PBE gives CaPb3 in Pm-3m, No. 221 (remark: doubtful: the cell and its end members may not have kept one structure) an alloy formation energy referenced to the Fm-3m phases of calcium and lead of -328.1 meV/atom.

PET-OMAD-S (machine-learned potential) predicts that CaPb in P4/mmm, No. 123 (remark: doubtful: the cell and its end members may not have kept one structure) has an alloy formation energy referenced to the Fm-3m phases of calcium and lead of -572.4 meV/atom.